First-principles data

Formula & Symmetry & System & Method & Result \\
\hline
Au2CdGeTe4 & I-42m & on the lattice of Au2CdSiTe4 & LAK & density of states within about 0.2 eV of the Fermi level 0.041 states/eV per atom \\
TiPt4Al & Cmmm & - & r2SCAN+SOC & density of states within about 0.2 eV of the Fermi level 0.421 states/eV per atom \\
YMn2GeSi & I4mm & - & SCAN+rVV10 & density of states within about 0.2 eV of the Fermi level 0.501 states/eV per atom; spin polarisation near the Fermi level -40.72 %; largest spin moment on one atom 2.368 μB \\
cubic MgScCu$_2$ & Fm$\bar{3}$m & - & DFT-PBEsol & density of states within about 0.2 eV of the Fermi level 0.690 states/eV per atom; mean Fermi velocity 4.879 10⁵ m/s; shear modulus (Hill average) 40.73 GPa; Young's modulus (Hill average) 106.0 GPa; elastic constant C11 122.7 GPa; elastic constant C12 72.20 GPa \\
ZrPdGe & P-6m2 & - & SCAN+rVV10 & density of states within about 0.2 eV of the Fermi level 0.376 states/eV per atom; mean Fermi velocity 5.340 10⁵ m/s \\
Mo3RuCN3 & Pm & - & optB88-vdW & density of states within about 0.2 eV of the Fermi level 0.384 states/eV per atom \\
tetragonal Zn$_2$Cu & P4/nmm & -3.6% biaxial strain in the (001) plane & HISS & density of states within about 0.2 eV of the Fermi level 0.181 states/eV per atom; energy relative to the unstrained cell 5.773 meV/atom; mean in-plane stress, positive in tension -1.545 GPa \\
ScCu4Al & F-43m & - & r2SCAN+rVV10 & density of states within about 0.2 eV of the Fermi level 0.150 states/eV per atom \\
Pb4SiGe3 & P3m1 & -2.25% biaxial strain in the (10-10) plane & DFT-HSE06 & density of states within about 0.2 eV of the Fermi level 0.054 states/eV per atom; energy relative to the unstrained cell 9.662 meV/atom; mean in-plane stress, positive in tension -2.296 GPa \\
tetragonal MoRh & P4/mmm & - & SCAN & density of states within about 0.2 eV of the Fermi level 0.468 states/eV per atom; mean Fermi velocity 7.728 10⁵ m/s \\
tetragonal Hf$_3$FeAl$_4$ & P4/mmm & - & DFT-HSE06 & density of states within about 0.2 eV of the Fermi level 0.356 states/eV per atom \\
BaMgAl & I4/mmm & +2% uniaxial strain along [110] & DFT-PBEsol & density of states within about 0.2 eV of the Fermi level 0.706 states/eV per atom; energy relative to the unstrained cell 1.696 meV/atom; uniaxial stress, positive in tension 0.854 GPa \\